{"compound": "AlN (aluminum nitride)", "system": "Al-site Ir, charge -2, spin 1, about C3v symmetry, nucleus: Ir with 4 N at 2.03 to 2.25 Å, part of the defect and with the most spin", "method": "HSE06", "remark": "transition-metal guests' couplings missed their lab check; much of the isotropic part may be the PAW potential's error; the PAW potential made test molecules' isotropic parts too large; the orbital term is left out, and may be large; the isotropic part lacks core polarization; in a test radical the isotropic part was over 25% off the all-electron value", "principal value of A(¹⁹³Ir) with the smallest absolute value [MHz]": -40.7, "iridium-193 hyperfine tensor eigenvalue with the second-largest absolute value [MHz]": -40.7, "largest-magnitude principal component of the Ir-193 HFC tensor [MHz]": -54.4}